First-principles data

| compound | symmetry | system | functional | remark | result |
|---|---|---|---|---|---|
| Y4SiGeSe2 | Cmmm | - | DFT (LDA) | - | electronic DOS in a window of about ±0.2 eV centered on the Fermi energy 0.208 states/eV per atom |
| Mn5Co | P-62m | +1.5% shear strain between [0001] and [11-20] | DFT-PBEsol | - | electronic DOS in a window of about ±0.2 eV centered on the Fermi energy 1.231 states/eV per atom; ΔE vs. the undeformed cell 1.141 meV atom⁻¹; shear stress τ 2.357 GPa |
| Fe2CrCSn | P4/mmm | biaxially strained by +1% in the (001) plane | hybrid DFT (HSE06) | - | electronic DOS in a window of about ±0.2 eV centered on the Fermi energy 0.253 states/eV per atom; spin polarisation in the vicinity of the Fermi level 14.02 %; largest on-site spin moment 2.376 μB |
| CaMgHg2Al2 intermetallic | P-3m1 | - | TM | - | electronic DOS in a window of about ±0.2 eV centered on the Fermi energy 0.347 states/eV per atom |
| Sn2MoS4Se2 | C2/m | biaxially strained by +2% in the (001) plane | rev-vdW-DF2 | - | electronic DOS in a window of about ±0.2 eV centered on the Fermi energy 0.497 states/eV per atom; spin polarisation in the vicinity of the Fermi level 22.08 %; largest on-site spin moment 0.571 μB; ΔE vs. the undeformed cell 6.316 meV atom⁻¹; average in-plane stress (tensile positive) 2.238 GPa |
| vanadium niobium carbide VNbC2 | P-6m2 | at 5 gigapascals | revTPSS | - | electronic DOS in a window of about ±0.2 eV centered on the Fermi energy 0.516 states/eV per atom; ⟨v_F⟩ 3.891 10⁵ m/s |
| 1T-NbS2 | - | [11-20] axis strained uniaxially by +1% | rev-vdW-DF2 | - | electronic DOS in a window of about ±0.2 eV centered on the Fermi energy 0.590 states/eV per atom; ⟨v_F⟩ 4.507 10⁵ m/s; ΔE vs. the undeformed cell 0.805 meV atom⁻¹; uniaxial normal stress (compression negative) 1.437 GPa |
| Ag2InBi3 intermetallic | Amm2 | - | DFT-PBEsol | - | electronic DOS in a window of about ±0.2 eV centered on the Fermi energy 0.422 states/eV per atom |
| Ta7Co intermetallic | Im-3m | - | HISS | - | electronic DOS in a window of about ±0.2 eV centered on the Fermi energy 0.760 states/eV per atom |
| barium molybdenum bismuth oxide BaMoBiO6 | P312 | fixed BaMoSbO6 cell | DFT-PBEsol | - | electronic DOS in a window of about ±0.2 eV centered on the Fermi energy 0.336 states/eV per atom |
| yttrium copper germanide Y2CuGe6 | Amm2 | [010] axis strained uniaxially by -1% | DFT-PBEsol | - | electronic DOS in a window of about ±0.2 eV centered on the Fermi energy 0.218 states/eV per atom; ΔE vs. the undeformed cell 0.857 meV atom⁻¹; uniaxial normal stress (compression negative) -1.394 GPa |
| CaRh3Sn2 intermetallic | P6/mmm | - | optB88-vdW | doubtful | electronic DOS in a window of about ±0.2 eV centered on the Fermi energy 0.390 states/eV per atom |
| Y2Pt4ZnGa3 | P-4m2 | -1.2% uniaxial strain along [110] | mBEEF | - | electronic DOS in a window of about ±0.2 eV centered on the Fermi energy 0.394 states/eV per atom; ΔE vs. the undeformed cell 1.251 meV atom⁻¹; uniaxial normal stress (compression negative) -1.709 GPa |
| yttrium nickel aluminum silicide Y2Ni4AlSi3 | P-4m2 | biaxially strained by +1.6% in the (001) plane | DFT-PBEsol | doubtful | electronic DOS in a window of about ±0.2 eV centered on the Fermi energy 0.527 states/eV per atom |
| NbAu2 | P6/mmm | -4.5% biaxial strain in the (11-20) plane | DFT-PBEsol | - | electronic DOS in a window of about ±0.2 eV centered on the Fermi energy 0.312 states/eV per atom; ΔE vs. the undeformed cell 100.6 meV atom⁻¹; average in-plane stress (tensile positive) -23.93 GPa |
| TiMo7 intermetallic | P4/mmm | - | DFT (r2SCAN) | - | electronic DOS in a window of about ±0.2 eV centered on the Fermi energy 0.495 states/eV per atom |